Calculated properties

1. ordered In0.5Ga1.5O3 (space group R3): PBEsol+D3(BJ) enthalpy of mixing ΔH_mix from the R-3c end members In2O3 and Ga2O3 19.68 meV atom⁻¹